| Formula | Space group | System | Method | Remark | Result | expt. |
|---|---|---|---|---|---|---|
| Fe3Si (triiron silicide) | #225 | dilute-limit La incorporation | DFT-r2SCAN | it replaces Fe; with a chemical potential of -0.13 eV for the replaced atom | heat of solution with respect to the pure elemental solute 4.03 eV | - |
| TiO2 | - | Ar migration by the interstitial mechanism, anatase, charge 0 | RPA+ on HSE06's orbitals | this method missed its lab check | migration barrier in all three dimensions 0.60 eV | - |
| Mg4TeSe2S | #115 | tellurium vacancy | r2SCAN+rVV10 with HSE06 band edges | - | ZPL position for electron capture by a center of charge +1 1.66 eV; Franck–Condon shift for electron capture at charge +1 0.90 eV; mean phonon energy of the q → q − 1 electron-capture transition with q = +1 21 meV; lower bound on the electron–phonon coupling strength (Huang–Rhys S) for electron capture at defect charge +1 43.2; classical CC-diagram barrier to nonradiative electron trapping by a defect of charge +1 0.16 eV; vertical emission energy for radiative electron capture by the +1 state 0.76 eV | - |
| Sr2Fe2OSe2F2 | #139 | (101) slab, FeO termination above Sr, from the bulk band edges | DFT-r2SCAN | - | ionization energy 3.16 eV | - |
| AuCu3-type YPd3 | - | (110) slab, YPd termination above 2 Pd | DFT-r2SCAN | - | workfunction 3.19 eV | - |
| CdS (cadmium sulphide) | #186 | (21-30) slab, half a layer of CdS termination above CdS, from the bulk band edges | DFT-HSE06 | - | ionization energy 6.70 eV | CdS (phase not stated): ionisation energy = 7.26 eV (photothreshold) |
| half-Heusler ScNiBi | F-43m | (110) surface, ending in ScNiBi over ScNiBi, from the bulk band edges | DFT-HSE06 | - | electron affinity χ 3.51 eV | - |
| TeO2 (tellurium dioxide) | #15 | substitutional tin on the tellurium site | DD-RSH-CAM | further charges may be stable | acceptor ionization energy (0/-1) 2.47 eV; (0/-1) thermodynamic transition level below the conduction band edge 2.22 eV; (-1/-2) thermodynamic transition level above the valence band edge 3.17 eV; (-1/-2) thermodynamic transition level below the conduction band edge 1.52 eV | - |
| SrZrxSn1−xO3 (x = 0.375) | #62 | random solid solution | DFT-r2SCAN | - | alloy mixing energy E_mix -7.7 meV per atom; ΔH_mix/[x(1 − x)] -0.163 eV per shared site; mass density 6.00 g/cm3; relative volume deviation from Vegard's law 0.1 % | - |
| CaBiO2F | #11 | (10-1) slab, O termination above CaBi, from the bulk band edges | DFT-r2SCAN | - | ionization energy 5.13 eV | - |
| zeta-dimanganese nitride | - | nitrogen vacancy migration, path: the easiest that leads in all three directions | r2SCAN on a learned potential's paths | - | migration barrier Em for 3D percolation 1.64 eV | - |
| LaYb3S6 | #11 | (100) slab, S termination above YbS | r2SCAN+rVV10 | - | magnetic moment within the atomic spheres of the uppermost Yb atoms 0.65 μ_B | - |
| AgBiCr2O8 | I-4 | N on O's site, site 8g at 0.13 0.74 0.83, in equilibrium with the phases into which the crystal would decompose | r2SCAN with HSE06 band edges | By its imaginary polar vibration the perfect crystal would distort at 0 K, and these numbers are for the undistorted form | formation energy at the VBM for charge state +3 0.43 eV; formation energy at the VBM for charge state +2 1.37 eV; formation energy at the VBM for charge state 0 4.71 eV; formation energy at the VBM for charge state -1 5.70 eV | - |
| Li5TaO5 | #12 | substitutional nitrogen on the oxygen site, Wyckoff 2d, x = 0, y = 0.5, z = 0.5 | r2SCAN with HSE06 band edges | - | number of unpaired electrons per defect of charge +1 2; number of unpaired electrons per defect of charge 0 1; number of unpaired electrons per defect of charge -1 0.00 | - |
| B2 W0.5Mo0.5 | #221 | (100) slab, Mo termination above W | DFT-r2SCAN | - | workfunction 3.80 eV | - |
| PdSnTe4 | #10 | - | r2SCAN+rVV10 | - | ΔHf -0.25 eV/atom | - |
| Sr2Au3Ga4Si | #115 | (100) slab, SrAuGa2Si termination above SrAu2Ga2 and, on the other side, SrAu2Ga2 termination above SrAuGa2Si | DFT-r2SCAN | - | mean surface energy γ 0.83 J/m2; average isotropic surface stress (positive = tensile) 1.3 N/m | - |
| C6H6CdN8O4 | #15 | (001) slab, O (out of CO2N2) termination above CON2 (out of CO2N2), H, CNH, NH, CdC2, NH, CNH, H and CO2N2 | r2SCAN+rVV10 | - | displacement of surface oxygen atoms away from the middle of the slab -1.19 angstrom | - |
| 2H ε-gallium(II) selenide | - | substitutional phosphorus on the selenium site, Wyckoff position 2i (2/3, 1/3, 0.15) | r2SCAN+rVV10 with HSE06 band edges | - | acceptor ionization energy (0/-1) 0.06 eV; (0/-1) thermodynamic transition level below the conduction band edge 1.78 eV | - |
| alpha-quartz SiO2 | P3221 | C on Si's site next to a vacancy of Si | DFT-r2SCAN | C_Si–v_Si(-3) may not be converged; C_Si–v_Si(-4) may not be converged; C_Si–v_Si can rearrange into a lower defect | (-3/-4) thermodynamic transition level above the valence band edge 4.79 eV | - |
| Ba2SrWO6 | #148 | substitutional nitrogen on the oxygen site, growth conditions giving the lowest defect formation energy | r2SCAN with HSE06 band edges | - | formation energy at the VBM for charge state +3 -2.78 eV; formation energy at the VBM for charge state +2 -1.96 eV; formation energy at the VBM for charge state +1 -0.14 eV; formation energy at the VBM for charge state 0 2.13 eV; formation energy at the VBM for charge state -1 4.00 eV | - |
| WO3 (tungsten(VI) oxide) | #14 | native oxygen interstitial, growth conditions giving the lowest defect formation energy | r2SCAN with HSE06 band edges | - | formation energy at the VBM for charge state +2 -0.24 eV; formation energy at the VBM for charge state +1 1.21 eV; formation energy at the VBM for charge state 0 2.71 eV; formation energy at the VBM for charge state -1 5.69 eV; formation energy at the VBM for charge state -2 7.85 eV | - |
| α-FeSO4 | Cmcm | (110) surface, ending in half a plane of Fe over O | r2SCAN+U | - | calculated forbidden gap width at the crystal surface 3.27 eV | - |
| AgCd2AlTe4 | #121 | cadmium vacancy, growth conditions giving the lowest defect formation energy | r2SCAN+rVV10 with HSE06 band edges | further charges may be stable | defect formation energy E^f for a mid-gap Fermi level 0.67 eV | - |